Simulation summary

formula & space group & method & remark & result \\
\hline
TaMoTe$_{4}$ & Pm, #6 & r2SCAN+rVV10 & - & exfoliation energy per unit area 25.1 meV Å⁻²; E$_{exfol}$/atom 95 meV per atom; monolayer density of states at the Fermi level 0.64 per eV per atom; work function of the layer 5.13 eV; layer thickness z$_{max}$ − z$_{min}$ from atomic coordinates 3.70 angstrom \\
V3Cl8 & C2/m & r2SCAN+U+rVV10 & - & exfoliation energy per unit area 13.1 meV Å⁻²; E$_{exfol}$/atom 52 meV per atom; monolayer ionization potential 6.05 eV; electron affinity of an isolated layer 5.84 eV; net magnetisation M of the isolated layer 7 μB per formula unit \\
AsSeS & C2/m, #12 & r2SCAN+rVV10 & - & exfoliation energy per unit area 26.4 meV Å⁻²; E$_{exfol}$/atom 113 meV per atom; monolayer ionization potential 4.88 eV; electron affinity of an isolated layer 3.68 eV \\
aluminum thiophosphate & C2/m, #12 & r2SCAN+rVV10 & - & exfoliation energy per unit area 16.4 meV Å⁻²; E$_{exfol}$/atom 54 meV per atom; monolayer ionization potential 6.51 eV; electron affinity of an isolated layer 3.96 eV \\
US2I2 & C2/m & r2SCAN+rVV10 & - & exfoliation energy per unit area 11.2 meV Å⁻²; E$_{exfol}$/atom 55 meV per atom; exfoliation energy from a more stable stacking 12.2 meV Å⁻² \\
Ca6CuN & C2/m & r2SCAN+rVV10 & - & exfoliation energy per unit area 65.7 meV Å⁻²; E$_{exfol}$/atom 351 meV per atom; monolayer density of states at the Fermi level 0.49 per eV per atom; work function of the layer 2.96 eV; net magnetisation M of the isolated layer 1.4 μB per formula unit \\
platinum ditelluride & P6$_{3}$mc, #186 & r2SCAN+rVV10 & - & exfoliation energy per unit area 24.4 meV Å⁻²; E$_{exfol}$/atom 113 meV per atom; monolayer ionization potential 4.91 eV \\
MnPO3F·2H2O & P-1 & r2SCAN+U+rVV10 & - & exfoliation energy per unit area 34.7 meV Å⁻²; E$_{exfol}$/atom 42 meV per atom; exfoliation energy of the unrelaxed monolayer 53.0 meV Å⁻²; monolayer ionization potential 5.42 eV \\
MnHf$_{3}$Se$_{8}$ & R$\bar{3}$m, #166 & r2SCAN+rVV10 & - & exfoliation energy per unit area 17.6 meV Å⁻²; E$_{exfol}$/atom 69 meV per atom; exfoliation energy from a more stable stacking 19.3 meV Å⁻²; monolayer density of states at the Fermi level 0.16 per eV per atom; monolayer band overlap 0.16 eV \\
ScPSe3 & R-3 & r2SCAN+rVV10 & - & exfoliation energy per unit area 17.8 meV Å⁻²; E$_{exfol}$/atom 65 meV per atom; monolayer density of states at the Fermi level 0.44 per eV per atom; work function of the layer 4.29 eV; layer thickness z$_{max}$ − z$_{min}$ from atomic coordinates 3.35 angstrom \\
C$_{22}$H$_{24}$Er$_{2}$O$_{16}$ & P$\bar{1}$, #2 & r2SCAN+rVV10 & 4f levels left out & exfoliation energy per unit area 21.8 meV Å⁻²; E$_{exfol}$/atom 22 meV per atom; exfoliation energy of the unrelaxed monolayer 28.7 meV Å⁻²; monolayer ionization potential 6.45 eV; electron affinity of an isolated layer 2.50 eV \\
CuNiMnTe$_{3}$ & P2$_{1}$/m, #11 & r2SCAN+rVV10 & - & exfoliation energy per unit area 23.1 meV Å⁻²; E$_{exfol}$/atom 78 meV per atom; monolayer density of states at the Fermi level 0.27 per eV per atom; work function of the layer 4.95 eV; net magnetisation M of the isolated layer 3 μB per formula unit \\
EuBr2F & P63/mmc & r2SCAN+rVV10 & - & exfoliation energy per unit area 13.7 meV Å⁻²; E$_{exfol}$/atom 49 meV per atom; monolayer density of states at the Fermi level 0.85 per eV per atom; work function of the layer 7.90 eV; net magnetisation M of the isolated layer 6 μB per formula unit \\
Ba$_{2}$MgPd & R3m, #160 & r2SCAN+rVV10 & - & exfoliation energy per unit area 33.8 meV Å⁻²; E$_{exfol}$/atom 159 meV per atom; monolayer density of states at the Fermi level 0.72 per eV per atom; work function of the layer 2.62 eV; layer thickness z$_{max}$ − z$_{min}$ from atomic coordinates 4.45 angstrom \\
Ba$_{2}$RhZn & P6$_{3}$/mmc, #194 & r2SCAN+rVV10 & - & exfoliation energy per unit area 33.9 meV Å⁻²; E$_{exfol}$/atom 144 meV per atom; exfoliation energy from a more stable stacking 34.5 meV Å⁻²; monolayer density of states at the Fermi level 0.96 per eV per atom; work function of the layer 2.82 eV \\
dibarium nitride & P$\bar{3}$m1, #164 & r2SCAN+rVV10 & - & exfoliation energy per unit area 49.8 meV Å⁻²; E$_{exfol}$/atom 227 meV per atom; monolayer density of states at the Fermi level 1.03 per eV per atom; work function of the layer 3.23 eV; layer thickness z$_{max}$ − z$_{min}$ from atomic coordinates 3.00 angstrom \\
Ba3Ni & Cmmm & r2SCAN+rVV10 & - & exfoliation energy per unit area 31.8 meV Å⁻²; E$_{exfol}$/atom 221 meV per atom; exfoliation energy from a more stable stacking 36.6 meV Å⁻²; monolayer density of states at the Fermi level 0.91 per eV per atom; work function of the layer 2.37 eV \\
Ba2PtSi & R3m & r2SCAN+rVV10 & - & exfoliation energy per unit area 34.6 meV Å⁻²; E$_{exfol}$/atom 141 meV per atom; work function of the layer 2.78 eV; layer thickness z$_{max}$ − z$_{min}$ from atomic coordinates 4.10 angstrom; monolayer strain on release from the crystal 1.9 % \\
Ba$_{2}$Rh & C2/m, #12 & r2SCAN+rVV10 & - & exfoliation energy per unit area 34.4 meV Å⁻²; E$_{exfol}$/atom 182 meV per atom; monolayer density of states at the Fermi level 1.10 per eV per atom; work function of the layer 2.43 eV; layer thickness z$_{max}$ − z$_{min}$ from atomic coordinates 3.70 angstrom \\
monoclinic CeSe2S & P21/m & r2SCAN+rVV10 & - & exfoliation energy per unit area 19.3 meV Å⁻²; E$_{exfol}$/atom 54 meV per atom; monolayer ionization potential 6.21 eV; electron affinity of an isolated layer 5.48 eV \\
Bi$_{2}$IrSe$_{4}$Cl & C2/m, #12 & r2SCAN+rVV10 & - & exfoliation energy per unit area 38.4 meV Å⁻²; E$_{exfol}$/atom 221 meV per atom; monolayer ionization potential 5.10 eV; electron affinity of an isolated layer 4.05 eV \\
SrLaPt & Pmmn, #59 & r2SCAN+rVV10 & - & exfoliation energy per unit area 42.6 meV Å⁻²; E$_{exfol}$/atom 181 meV per atom; monolayer density of states at the Fermi level 0.61 per eV per atom; work function of the layer 2.35 eV; layer thickness z$_{max}$ − z$_{min}$ from atomic coordinates 6.42 angstrom \\
As$_{2}$Te$_{2}$S & R$\bar{3}$m, #166 & r2SCAN+rVV10 & - & exfoliation energy per unit area 20.7 meV Å⁻²; E$_{exfol}$/atom 55 meV per atom; monolayer ionization potential 5.06 eV \\
LaIBrF & R3m, #160 & r2SCAN+rVV10 & - & exfoliation energy per unit area 12.2 meV Å⁻²; E$_{exfol}$/atom 48 meV per atom; work function difference ΔΦ between the two faces of the monolayer 0.02 eV; layer thickness z$_{max}$ − z$_{min}$ from atomic coordinates 4.19 angstrom \\
germanium diarsenide & Pbam, #55 & r2SCAN+rVV10 & - & exfoliation energy per unit area 21.5 meV Å⁻²; E$_{exfol}$/atom 69 meV per atom; monolayer ionization potential 5.42 eV; electron affinity of an isolated layer 3.89 eV \\
Cr2XeF10 & P-1 & r2SCAN+U+rVV10 & - & exfoliation energy per unit area 17.4 meV Å⁻²; E$_{exfol}$/atom 31 meV per atom; monolayer ionization potential 7.83 eV \\
YInS$_{3}$ & Ama2, #40 & r2SCAN+rVV10 & - & exfoliation energy per unit area 11.3 meV Å⁻²; E$_{exfol}$/atom 30 meV per atom; exfoliation energy from a more stable stacking 15.9 meV Å⁻²; monolayer ionization potential 7.11 eV; electron affinity of an isolated layer 4.36 eV \\
Ca$_{3}$VCl$_{8}$ & R$\bar{3}$m, #166 & r2SCAN+U+rVV10 & - & exfoliation energy per unit area 10.6 meV Å⁻²; E$_{exfol}$/atom 48 meV per atom; monolayer ionization potential 6.19 eV; electron affinity of an isolated layer 2.77 eV; layer thickness z$_{max}$ − z$_{min}$ from atomic coordinates 2.91 angstrom \\
TaOI2 & C2/m & r2SCAN+rVV10 & - & exfoliation energy per unit area 16.2 meV Å⁻²; E$_{exfol}$/atom 58 meV per atom; monolayer ionization potential 5.29 eV \\
Sr$_{5}$Bi$_{2}$Te$_{2}$S$_{6}$ & P$\bar{3}$m1, #164 & r2SCAN+rVV10 & - & exfoliation energy per unit area 18.0 meV Å⁻²; E$_{exfol}$/atom 19 meV per atom; monolayer ionization potential 5.91 eV \\
Ra$_{4}$UN$_{4}$ & C2/m, #12 & r2SCAN+rVV10 & - & exfoliation energy per unit area 38.9 meV Å⁻²; E$_{exfol}$/atom 106 meV per atom; monolayer density of states at the Fermi level 0.37 per eV per atom; work function of the layer 2.64 eV; net magnetisation M of the isolated layer 1.11 μB per formula unit \\
cobalt dioxide & P$\bar{3}$m1, #164 & r2SCAN+U+rVV10 & - & exfoliation energy per unit area 22.3 meV Å⁻²; E$_{exfol}$/atom 50 meV per atom; exfoliation energy from a more stable stacking 22.5 meV Å⁻²; monolayer ionization potential 8.69 eV \\